DFT results

minium (Pb3O4), H in an interstitial position (H(i))
functional: the study of a defect (r2SCAN, against HSE06's band edges)
formation energy of the defect with the Fermi level at mid-gap, under growth conditions that favour it: 0.47 eV

molybdenum indium aluminum antimonide MoIn3Al8Sb12 in P1, (2-11)-oriented surface
functional: r2SCAN meta-GGA
surface energy σ: 0.65 J m⁻²

Sc2O2(TeO3) in P21/c, (21-1)-oriented surface
functional: r2SCAN meta-GGA
surface energy σ: 0.80 J m⁻²

ScWB4 in Immm, (011) surface
functional: r2SCAN meta-GGA
surface energy σ: 2.40 J m⁻²